Q: What does HSE06 ΔSCF on r2SCAN+rVV10 geometries give for a Si atom (in a molecule with no bond to the surface; bonded to 4 O) of intact adsorbed Si(OEt)4 on amorphous SiO<sub>2</sub> with 4.1 OH groups/nm² (adsorbed at an areal density of 0.69/nm²) (remark: its lab check passed, but had no case like this; one small patch, and a learned potential made the glass; the surface is metastable, as it has a lower form)?
A: The Si 2p3/2 BE (vs. E<sub>vac</sub> of the adsorbate-free surface, one-point calibration to experiment) is 108.04 eV and the Si 2p3/2 relative binding energy (substrate line set to zero) is -0.87 eV.

Q: What does scalar-relativistic PBE0 give for a neutral He atom interacting with a neutral Fe atom in vacuum (lowest-energy state found, with respect to the isolated atoms) (remark: not checked against measurements)?
A: The V(r = 0.6 Å) is 69.02 eV, the V(r = 0.7 Å) is 41.48 eV, the V(r = 0.8 Å) is 25.34 eV, the V(r = 0.9 Å) is 15.58 eV, the V(r = 1 Å) is 9.712 eV and the V(r = 1.1 Å) is 6.223 eV.